At the ωB97M-V//r²SCAN+rVV10 level, the reaction Al(OH)* + 2 F* → Al vacancy + AlF2(OH)(g) at a top Al atom (originally bonded to 6 F) on (01-12) surface of α-AlF3 at its hexacoordinate site (1.92 nm² cell) (remark: not checked against measurements) shows an energy to desorb the etch product of 5.91 eV.
According to r²SCAN with a full core hole, an O atom (neighbours In at 2.17 Å (which has 5 O), In at 2.19 Å (6 O), In at 2.26 Å (5 O), In at 2.28 Å (5 O)) in amorphous In-Zn oxide (In:Zn = 5:1) (defect-free, quenched sample 1, 1 eV broadening, energy scale calibrated to ZnO's measured peak) (remark: not checked against measurements; a learned potential made the glass) has a σ_peak (O K-edge absorption, 1st of 4 peaks) of 1.16 Mb, an absolute height of the 2nd of 4 peaks in the oxygen K-edge absorption spectrum of 0.65 Mb, an O K-edge absorption cross section at the 3rd of 4 peaks of 0.76 Mb and a σ_abs at the 4th of 4 O K-edge maxima of 0.36 Mb.
According to ωB97M-V/SMD//B3LYP-D4, Si-Ge bond breaking by F⁻(aq) in SiGe modeled as a SiH2(GeH3)-GeH3 cluster (no further explicit waters, etchant at 1 mol/L, associative path) (remark: this method missed its lab check; no saddle was found, so a constrained structure stands in for it; with so few waters the separated reactants lie too high, so the etchant seems too reactive) has an electronic energy change from the separated reactants to the first transition state (forming the Si-F bond) of -5.3 kJ mol⁻¹ and an E_el(TS2, Si–Ge cleavage) − E_el(separated reactants) of -26.1 kJ mol⁻¹.
According to rev-vdW-DF2, one Ir-for-Al substitution 2.9 Å deep in NiAl(100) with Al termination (remark: this method missed its lab check on pure metals; the clean slab may be magnetic) has an E_sub (Ir replacing Al, solid Ir and Al as references) of 0.71 eV.
At the r²SCAN ΔSCF on r²SCAN+rVV10 geometries level, a Cl atom (bonded to Ga of the surface) of reacted HCl (split into Cl (on Ga) and H (on N)) on bare GaN(10-10) (coverage 1.01 per nm²) (remark: not checked against measurements; other products may be lower) shows a Cl 2p3/2 binding energy minus that of Cl bonded to H in gaseous HCl of -4.04 eV, an initial-state contribution to the Cl 2p3/2 core-level shift relative to Cl bonded to H in gas-phase HCl of -1.37 eV and a screening contribution to the Cl 2p3/2 binding energy shift with respect to Cl bound to H in gaseous HCl of -2.67 eV.
According to PBE0-D3(BJ)/SMD//B3LYP-D4, Ge–H bond cleavage in the germanium cluster model Ge(GeH3)3-H by NH2O⁻ in aqueous solution (3 further explicit waters, etchant at 1 mol/L, direct path with no adduct) (remark: this method missed its lab check; ωB97M-V's barriers for Ge and SiGe are far above those from measured etch rates) has an activation free energy at 25 °C (largest rise from the reactants or any earlier minimum) of 121.6 kJ mol⁻¹ and a log10 k (Eyring, per bond, k in s⁻¹, 25 °C, 1 M etchant) of -8.5.
At the HSE06 at r²SCAN's lattice level, the N_Te defect in zinc telluride (ZnTe) (charge -1, Td symmetry, local vibrational mode: the highest of 2, 3-fold degenerate) shows a harmonic frequency calculated in the 64-atom host supercell with one k-point of 519 cm-1.
According to RPBE on r²SCAN geometries, gallium hopping between interstitial positions in tungsten hemicarbide (W2C) (No. 162) (remark: not checked against measurements) has a barrier to migration parallel to the (001) plane of 1.19 eV, an E_m (3D) of 2.32 eV and a formation energy of the highest transition state for Ga migration, referenced to bulk Ga of 5.99 eV.
According to r²SCAN, AlN (P63mc) with Te on 6.25% of the N sites (3.0×10²¹ cm⁻³) (periodic array of neutral dopants, at the undoped r2SCAN lattice, no spin-orbit coupling) (remark: not checked against measurements; the structure may be peculiar to so small a cell) has a calculated centroid of the majority-spin Te p-derived in-gap level, measured from the valence band maximum of 0.84 eV, a calculated lower band edge of the majority-spin Te p defect band within the gap, above E_V of 0.52 eV, a calculated highest energy of the majority-spin Te p-like gap state above the top of the valence band of 1.33 eV, an occupation of the majority-spin Te-p level between the VBM and CBM of 100 % and a share on Te of the majority-spin Te p level in the gap of 48 %.
At the PBEsol level, Cu interstitial transport along the (0001) twin in WC-structured TaN (remark: not checked against measurements) shows a [11-20] migration barrier of 4.11 eV and a [-1100] migration barrier of 4.11 eV.
At the r²SCAN+rVV10 level, the etch step *TaF2 + *F → TaF3(g) (the Ta is an adatom, and takes F from the terrace) on Ta(110) with a terrace F density of 3.3 per nm² (1.23 nm² cell) shows a zero-point correction to the activation barrier of -0.01 eV.
According to PBEsol ΔSCF on HSE06 geometries, an O atom (bonded to 2 Si at 1.59 to 1.63 Å with an angle of 143°; 3.9 Å from the defect's centre; 0.2 Å into the Si from the interface) at C on Si's site with added H (charge -1; 3.8 Å into the Si from the interface) in a stack of SiO2-on-silicon system with (001) substrate orientation (remark: atoms' shifts narrowly missed their lab check; one small model of the interface) has an E_B(O 1s, with defect) − E_B(O 1s, same atom without defect) of -0.57 eV, an initial-state O 1s binding energy shift relative to the same atom in the defect-free structure of -0.61 eV and a contribution of final-state screening to the oxygen 1s XPS shift compared with the same atom without the defect of 0.04 eV.
At the r²SCAN level, a Ga atom (bonded to 4 O; 3.80 Å from the defect) at an O vacancy (charge +2; the missing O was bonded to 4 In; nearest metals In at 2.0 Å, In at 2.3 Å, In at 2.3 Å, In at 2.4 Å and Ga at 3.8 Å) in amorphous In-Ga-Zn oxide (In:Ga:Zn = 2:3:1) (remark: such values missed their lab check; a learned potential made the glass; includes a lasting rearrangement of the glass) shows a C_Q(⁷¹Ga) of -10.5 MHz and a η (EFG) of 0.22.
According to HSE06, the Nb_Zr-N_O complex in baddeleyite (zirconium(IV) oxide) (charge -1, spin 1/2, on the O site with 4 Zr at a mean 2.21 Å, about C1 symmetry, nucleus: N with 1 Nb at 2.04 Å and 3 Zr at 2.14 to 2.21 Å, part of the defect, 2.04 Å from the atom with the most spin) has an isotropic ¹⁴N hfcc of -2.59 MHz, a ¹⁴N anisotropic hyperfine constant b (A∥ = a + 2b) of 0.73 MHz, an e²Qq/h (¹⁴N) of -0.74 MHz, a quadrupole asymmetry parameter of 0.80, a site spin magnetisation (Voronoi-cell integration) of 0.009 electrons and a PAW-sphere s spin population of the atom of -0.001 electrons.
At the rev-vdW-DF2 level, the reaction Cu(hfac)(vtms)* → Cu(CF3C(O)CC(CF3)O)(vtms)* + H* on Al-terminated θ-CuAl2(001) precovered with 15.9 Al per nm² (1.83 nm² cell, hfac: hexafluoroacetylacetonate, vtms: vinyltrimethylsilane, SiC5H12) (remark: this method missed its lab check on clean surfaces' barriers; the barrier may be far too high, as the path may not begin at the reactant's lowest pose; the clean surface was searched harder than the layer) shows a ΔE_a,app (covered − clean), with gas-phase reference states of 1.16 eV.
At the r²SCAN+rVV10 level, the etch step SOCl2(g) → Cl (on 1 Si) + SOCl (on 1 Ge) (SOCl2 breaking its S-Cl bond) on Si0.5Ge0.5(100) p(2×2), clean, with buckled (asymmetric) dimers (1.22 nm² cell) (remark: one random arrangement of the alloy) shows an outward dipole moment of the cell with the products adsorbed, relative to the unreacted surface of -0.22 e Å.
At the HSE06 level, the H_i-N_O complex in bixbyite scandium sesquioxide (in its lowest form at each charge) (remark: not checked against measurements) shows an algebraically smallest eigenvalue of P_ij, the elastic dipole tensor, in the 0 charge state (positive if the crystal expands) of 1.5 eV, an intermediate principal elastic dipole component, charge 0 (sign convention: positive = expansive) of 3.3 eV and a maximum eigenvalue of the elastic dipole tensor P_ij for q = 0 (positive = expansive) of 6.3 eV.
At the ωB97M-V without VV10//ωB97X-D3(BJ) level, gaseous Mn(NH2)(CO)3 (name: amidotricarbonylmanganese) (remark: not checked against measurements) shows a rotationally averaged electronic polarisability in the static limit of 12.8 Å³.
According to r²SCAN+rVV10, an O atom (bonded to H and C) of intact adsorbed EtCOOH on bare Ge(100) in the p(2×2) buckled-dimer reconstruction (coverage 0.78 per nm²) has an O-H bond distance of 1.01 Å, an O-C bond distance of 1.30 Å and a height h above the top non-H atom of the adsorbate-free slab of 2.5 Å.
According to DD-r²SCAN, the Au_In defect in bixbyite diindium trioxide (No. 206) (on the In site with 6 O neighbours at a mean 2.18 Å, net spin 1 μB at charge +1 and 0 μB at charge 0, in a metastable form at charge 0) (remark: one charge is never the lowest (negative U); such barriers missed their lab check, and real ones can be far lower) has a classical barrier for electron capture at charge state +1 (configuration-coordinate diagram) of 0.01 eV and a Marcus barrier for electron capture in charge state +1 of 0.02 eV.
At the rev-vdW-DF2//r²SCAN+rVV10 level, the etch reaction ZrO2(s) + 4 CH3SH(g) → Zr(SCH3)4(g) + 2 H2O(g) of ZrO2 bulk (P21/c) (remark: only r2SCAN+rVV10 has a lab check's verdict) shows a total reaction energy per atom removed of 3.18 eV.
According to RPBE//rev-vdW-DF2, SiHI2 adsorbed on Si-terminated Mo3Si(110) precovered with 14.8 F per nm² (1.35 nm² cell) (remark: the same calculation in rev-vdW-DF2 missed its lab check on clean surfaces; the surface itself rearranges; the layer rearranges into a higher form than its reference, and a lower one may exist; an adsorbed state may be short-lived; the layer has a lower arrangement that the search missed; may include a further rebuilding of the surface) has a change in adsorption energy relative to the clean surface (positive = weaker binding) of 2.11 eV.
According to PBEsol on r²SCAN geometries, bismuth diffusing by the vacancy mechanism in dinickel silicide (Ni2Si) (No. 62) (starting from Bi on Ni's site and a vacancy of Ni, whose lowest pair has Bi moved to Si's site, axes b < a < c, rich limits set by the pure elements or spontaneous vacancies, ignoring other compounds) (remark: the same calculation in r2SCAN missed its lab check; an upper bound; diffusion in real samples may be far faster) has an E_a for diffusion, equilibrium c_v, Ni-rich of 2.00 eV and an E_a for diffusion, equilibrium c_v, Si-rich of 1.06 eV.
According to r²SCAN+rVV10, the fluorinated (110) surface of rutile GeO2 bearing 5.6 terminal and 5.6 bridging F atoms per nm², following uptake of 7.5 HF molecules per nm² (1.07 nm² cell) (remark: a rebuilt layer, which a real surface needn't reach; from a provisional projection; sensitive to the slab's thickness) has an average ICOHP of the intact Ge–O back bonds before surface modification (lifted surface Ge bonded to 3 added F) of -6.38 eV and a mean ICOHP per surviving Ge–O back bond on the modified surface (lifted surface Ge bonded to 3 of the added F atoms) of -5.13 eV.